DFT results

formula	system	functional	remark	C_Q (e²qQ/h) of ¹⁷O [MHz]
amorphous oxide with a metal composition of In:Ga:Zn = 1:1:2	O atom (bonded to 1 Ga and 3 Zn; 3.46 Å from the defect) at interstitial H (charge -1; as a hydroxyl; nearest metals In at 2.5 Å, In at 2.6 Å, Zn at 2.6 Å, Zn at 2.8 Å and In at 2.9 Å)	HSE06 on r2SCAN geometries	such values missed their lab check; a learned potential made the glass; metals trap two of the electrons, and in HSE06 such forms are almost never as stable as charge +1	-2.44